{"formula": "gas-phase ion-pair formation e⁻ + AlMe2(GeH3) → AlMe2⁺ + GeH3⁻ + e⁻", "xc": "ωB97M-V//ωB97X-D3(BJ)", "remark": "not checked against measurements", "thermochemical threshold energy at 0 K [eV]": 7.38}
{"formula": "gas-phase reaction Rh(acnac)3 + H2 → RhH(acnac)2 + Hacnac", "case": "acnac: 4-methylamino-3-penten-2-onato", "xc": "PBE0-D3(BJ)", "remark": "not checked against measurements; oxidative addition wasn't searched", "activation enthalpy at 298 K (one step, from separated reactants) [kJ/mol]": 177.3, "activation entropy at 298 K and 1 bar (one step, from separated reactants) [J/(mol K)]": -99}
{"formula": "gaseous YCl2(NHMe)", "case": "name: dichloro(methylamido)yttrium", "xc": "binary-encounter-Bethe (BEB) theory on Hartree-Fock orbitals with an ωB97M-V threshold", "remark": "not checked against measurements; Hartree-Fock's electronic state may differ from DFT's", "total electron-impact ionization cross section at 70 eV [Å²]": 15.5, "total electron-impact ionization cross section at 100 eV [Å²]": 15.0, "total electron-impact ionization cross section at 200 eV [Å²]": 11.8, "total electron-impact ionization cross section at 500 eV [Å²]": 6.84, "total electron-impact ionization cross section at 1000 eV [Å²]": 4.12}
{"formula": "missing O atom with 2 H atoms added, near the boundary of amorphous Al2O3 on amorphous In3GaZn2O8", "case": "0.4 Å into the a-Al2O3 from interface 2", "xc": "TASK", "remark": "one site in one model; the passivant doesn't stay bonded at the defect; the defect moves or rebonds away from this site; includes a wider rearrangement of the stack; its depth differs with its charge; the same calculation in HSE06 missed its lab check", "transition level above valence band of amorphous In3GaZn2O8 (+4/+2) [eV]": 1.22}
{"formula": "O atom loss from gaseous MnOF to form MnF", "xc": "CCSD(T)//ωB97X-D3(BJ)", "remark": "not checked against measurements", "bond dissociation energy at 0 K [eV]": 3.96}
{"formula": "selenium-doped R3m InGaZnO4 with a dopant concentration of 3.1×10²¹ cm⁻³ (6.25% of the oxygen sites)", "case": "crystal with Ga and Zn in separate layers, periodic array of neutral dopants, site beside 1 Ga and 3 Zn, at the undoped r2SCAN lattice, site symmetry 3m, no spin-orbit coupling", "xc": "LAK on r2SCAN geometries", "remark": "not checked against measurements; another form is close in energy, and other methods may prefer it", "dopant scattering potential for electrons (rms matrix element times cell volume, between states 1.12 Å⁻¹ apart and 2.69 eV from the band edge) [eV Å³]": 55}
{"formula": "germanium (Ge)", "case": "nearest-neighbor N_Ge–F_i pair, lowest-energy structure taken separately for each charge", "xc": "HSE06", "relaxation volume (charge 0) [Å³]": -7.7, "slope of the formation energy with tensile biaxial strain in the (001) plane (charge 0, minimum over orientations) [meV/%]": 36, "slope of the formation energy with tensile biaxial strain in the (001) plane (charge 0, maximum over orientations) [meV/%]": 65, "slope of the formation energy with tensile strain under uniaxial stress along [110] (charge 0, minimum over orientations) [meV/%]": -73, "slope of the formation energy with tensile strain under uniaxial stress along [110] (charge 0, maximum over orientations) [meV/%]": 108}
{"formula": "SiCH2CHCH2* → CH2CHCH2* + Si* on the (111) face of NiSi2 terminated by Si", "xc": "optB88-vdW//rev-vdW-DF2", "remark": "not checked against measurements", "reaction energy (each species adsorbed separately) [eV]": -0.11}
{"formula": "displacement of one H2O from [Co(H2O)6]²⁺(aq) by S2O3²⁻(aq) to form [Co(S2O3)(H2O)5](aq)", "case": "ligand, in any protonation state: thiosulfate", "xc": "ωB97M-V/SMD//B3LYP-D4 with 12 explicit outer waters", "remark": "this method missed its lab check; the method's mean absolute error on like measurements is 1.8 log units", "log10 of the binding constant at 25 °C": 6.3, "standard Gibbs energy of reaction at 25 °C [kJ/mol]": -36.2}
{"formula": "anatase TiO2 with 2 Sc for Ti and 1 Mo for Ti in 16 formula units", "case": "lowest arrangement found, stress-free, space group P-4m2, the ideal anatase cell's axes a ≤ b, single domain at 0 K and fixed strain", "xc": "PBEsol", "remark": "the same calculation in r2SCAN+rVV10 missed its lab check; a very soft mode makes the permittivity uncertain along one axis; functionals disagree over twofold along one direction; the soft mode is very sensitive to the pseudopotentials", "mean static permittivity": 162, "static permittivity along a": 230, "static permittivity along b": 230, "static permittivity along c": 25.6}
{"formula": "amorphous LaAlO3 with one added La atom", "case": "charge q = +3, E_F − E_VBM = E_g/2, mean of the per-cell minimum-energy sites", "xc": "HSE06 on r2SCAN geometries", "remark": "not checked against measurements; a learned potential made the glass", "solution energy (against a free La atom) [eV]": -8.22}
{"formula": "third transition state in the aqueous cleavage of the Si-O bond of Si(CH(CH3)2)(OH)2-OSiH3 (a cluster model of a low-k film or a silane's monolayer) by HF", "case": "3 further explicit waters, etchant at 1 mol/L, associative path; at this point: Si-O breaks", "xc": "ωB97M-V/SMD//B3LYP-D4", "Si-O Wiberg bond order (bond to the leaving group)": 0.17, "intrinsic atomic orbital charge on the central Si [e]": 1.84, "intrinsic atomic orbital charge on the leaving O [e]": -0.88}
{"formula": "asymmetric 48.6° grain boundary (2 -5 0)/(-14 -1 8) (Σ87) in bcc Mo", "xc": "RPBE", "remark": "not checked against measurements", "grain boundary energy [J/m²]": 2.06}
{"formula": "Ru_6/β-Mo2N(001) (bare surface)", "case": "lowest-energy structure found, unreacted with the surface", "xc": "r2SCAN+rVV10", "remark": "this method missed its lab check; a larger cell may hold a lower, longer shape; rests on an intact structure that is metastable against reacting with the surface; the slab's magnetism may be an artefact", "binding energy per atom against isolated adatoms (positive if bound) [eV]": 0.38, "energy to detach one atom as an isolated adatom [eV]": 0.45, "energy to split into adsorbed clusters of 4 and 2 atoms [eV]": 1.28, "energy to split into adsorbed clusters of 3 and 3 atoms [eV]": 1.38}
{"formula": "AuCd3 intermetallic", "sg": "P63cm", "xc": "r²SCAN", "lattice constant a [Å]": 8.214, "lattice constant c [Å]": 8.561, "observed": "a = 8.147, c = 8.511 Å (Cu3P type, X-ray diffraction)"}
{"formula": "low-density a-InGaZnO4 (ρ = 5.53 g/cm³)", "case": "O atom (bonded to 2 In, 1 Ga and 1 Zn; 2.27 Å from the defect) at interstitial H (charge -1; as a hydroxyl; nearest metals Zn at 2.4 Å, Ga at 2.5 Å, In at 2.5 Å, In at 2.8 Å and Ga at 3.2 Å)", "xc": "r²SCAN", "remark": "not checked against measurements; a learned potential made the glass; metals trap two of the electrons, and in HSE06 such forms are almost never as stable as charge +1; includes a lasting rearrangement of the glass; without the cell's charged background, about 0.2 eV higher per unit of positive charge; with the core hole its sign may differ", "initial-state O 1s binding-energy shift (relative to its element's mean in the defect-free film) [eV]": 0.29, "initial-state O 1s binding-energy shift (relative to the same atom without the defect) [eV]": -0.04}